Task: estimate the TPSS result for ZrSiO₄ (zirconium silicate) (P6̄m2, hexagonal).
Answer: calculated Eg (direct) 5.250 eV